Calculated properties

KBaUBr6 [P-31c] by r2SCAN+U => ΔE_f -2.06 eV per atom
NiH2F6 [C2/c] by r2SCAN+U => ΔE_f -1.49 eV per atom
Mg3Ag4Ga4 [C2/m] by r2SCAN => ΔE_f -0.11 eV per atom
IrBi₃ [Im3̄, no. 204] by r2SCAN+rVV10 => ΔE_f -0.05 eV per atom
Ho2Co7B3 [P6/mmm] by r2SCAN => ΔE_f -0.35 eV per atom
Na2Zr(OH)6 [P-3] by r2SCAN+rVV10 => ΔE_f -1.79 eV per atom
Ca₅Sn₄ [C2/m, no. 12] by r2SCAN => ΔE_f -0.73 eV per atom
Mg2AgGa7 [P-4m2] by r2SCAN => ΔE_f -0.02 eV per atom
Mn(OH)F [R3m, no. 160] by r2SCAN+U+rVV10 => ΔE_f -2.03 eV per atom
CsNaMn2Br6 [C2/c] by r2SCAN+U+rVV10 => ΔE_f -1.49 eV per atom
B₃N₃H₆Cl₆ [Pnma, no. 62] by r2SCAN+rVV10 => ΔE_f -0.98 eV per atom
CsBiSe₂ [R3̄m, no. 166] by r2SCAN+rVV10 => ΔE_f -0.92 eV per atom